trigonal Si3N4(10-10) grown on tetragonal AlGaAs2(112) [zincblende (110)], fit 3 was studied in r²SCAN+rVV10 with HSE06 band edges, where its valence offset (film less substrate) equals -2.09 eV and its conduction offset (film less substrate) equals 2.31 eV.
tetragonal Bi2O2Te(103) grown on tetragonal InGaP2(100) [zincblende (110)] was studied in r²SCAN+rVV10 with HSE06 band edges, where its valence offset (film less substrate) equals 0.364 eV and its conduction offset (film less substrate) equals -1.22 eV.